First-principles data

According to ωB97M-V//r²SCAN+rVV10, Zr(NMe2)4 adsorbed on dried amorphous SiO2, with strained, exposed Si and 1.4 free OH per nm² (molecularly adsorbed at 0.69 per nm²) (remark: the same calculation in r2SCAN+rVV10 missed its lab check; one small patch, and a learned potential made the glass; the surface is metastable, as it has a lower form) has an electronic adsorption energy ΔE_ads, exothermic negative of -4.05 eV.